First-principles data

Formula, Space group, Method, Remark, Result
Pd6AuSn, C2/m, r2SCAN, -, volume 15.8 Å³/atom
SrSnBr4, C2/m, r2SCAN+rVV10 shifted to the HSE06 gap, -, refractive index at 589 nm (nearly perpendicular to the bc plane) 2.06; refractive index at 589 nm (at 3° from c) 2.15; refractive index at 589 nm (along b) 2.15
zinc arsenate, "P2_1/c, No. 14", r2SCAN, -, elastic constant (C11) 171 GPa; elastic constant (C12) 71.1 GPa; elastic constant (C13) 92.1 GPa; elastic constant (C22) 129 GPa; elastic constant (C23) 85.4 GPa; elastic constant (C33) 137 GPa
IrRhY, "Imma, No. 74", r2SCAN, -, states at Fermi level with spin-orbit coupling 0.57 per eV per atom; cohesive energy with spin-orbit coupling 6.08 eV/atom
Sc8ZnGa2, C2/m, r2SCAN, -, volume 21.6 Å³/atom
UK2Br4Cl2, "C2/m, No. 12", r2SCAN+U, -, electron mass (at 7° from [10−1]) 8.9 m_e; electron mass (along b) 14 m_e; electron mass (at 26° from [101]) 19 m_e
RbNaZrS3, C2/c, HSE06, -, theoretical band gap 2.89 eV
La3Ni2Sn7, Cmmm, r2SCAN, -, absorption of a small sphere in water (400 to 700 nm) 14 μm²/μm³; absorption of a small sphere in water (700 to 1350 nm) 5.1 μm²/μm³
CeTl2GeSe4, "P2/m, No. 10", r2SCAN+rVV10, -, hole mass (at 6° from [101]) 0.41 m_e; hole mass (along b) 0.44 m_e; hole mass (along [10−1]) 3.4 m_e
Sn4Ru4Sr3, "I-43m, No. 217", r2SCAN, -, mean Bader basin volume (Sr) 20.3 Å³; mean Bader basin volume (Ru) 21.6 Å³; mean Bader basin volume (Sn) 30.0 Å³
sodium tetrachlorobismuthate, "C2/c, No. 15", r2SCAN+rVV10, -, electron density of states mass 4.4 m_e; effective density of conduction states at 300 K 2.3e+20 per cm³; distance to the next conduction band 0.04 eV; hole mass 4.1 m_e; hole density of states mass 6.6 m_e; effective density of valence states at 300 K 4.3e+20 per cm³
Mo4P3, Pnma, r2SCAN, -, mean Bader charge (Mo) 0.72 e; mean Bader charge (P) -0.97 e
C18H10Cl2O2, P-1, r2SCAN+rVV10, -, mean Bader charge (C) 0.11 e; mean Bader charge (H) 0.08 e; mean Bader charge (O) -1.17 e; mean Bader charge (Cl) -0.24 e
VNaK2F6, "R-3m, No. 166", r2SCAN+U, -, site moments (V) 1.53 μB
PuAcNa2Te4, "P2/m, No. 10", r2SCAN+rVV10, -, energy of formation -1.50 eV/atom
TiVAl6, P4/mmm, r2SCAN, -, mean Bader basin volume (Ti) 12.3 Å³; mean Bader basin volume (V) 13.7 Å³; mean Bader basin volume (Al) 16.0 Å³
CrFrF5, "Pnma, No. 62", r2SCAN+U, -, net moment 0.00 μB/atom
CoMnMo, "Imma, No. 74", r2SCAN, -, mean Bader basin volume (Mo) 15.0 Å³; mean Bader basin volume (Mn) 10.8 Å³; mean Bader basin volume (Co) 11.9 Å³
Fe2CrB4, "Immm, No. 71", r2SCAN, "metallic, and in good metals electrons carry most of the heat", bulk over shear modulus 1.29; longitudinal sound speed 8.97 km/s; transverse sound speed 5.54 km/s; mean sound speed 6.11 km/s; Debye temperature 915 K; minimum lattice thermal conductivity 2.8 W/(m K)
RaAmP2O8, "C2/c, No. 15", r2SCAN, -, electron density of states mass 6.5 m_e; effective density of conduction states at 300 K 4.1e+20 per cm³; distance to the next conduction band of its spin 0.00 eV; distance to the conduction bottom of the other spin 2.09 eV; hole mass 14 m_e; hole density of states mass 9.1 m_e
AlAg2Sc, "Fm-3m, No. 225", r2SCAN, -, wavelength (dip in reflectance) 490 nm; reflectance (dip in reflectance) 36 %
MnBO3, "P-1, No. 2", r2SCAN+U, -, nearest neighbours (B–O) 1.37 Å; nearest neighbours (Mn–O) 1.91 Å
ZrSc4P5, "Immm, No. 71", r2SCAN, "metallic, and in good metals electrons carry most of the heat", bulk over shear modulus 1.44; longitudinal sound speed 7.50 km/s; transverse sound speed 4.50 km/s; mean sound speed 4.98 km/s; Debye temperature 559 K; minimum lattice thermal conductivity 1.3 W/(m K)
Cu2Ca3Ge2P4, "P-3m1, No. 164", r2SCAN+rVV10, -, resistivity times mean free path along worst axis 354 ×10⁻¹⁶ Ω m²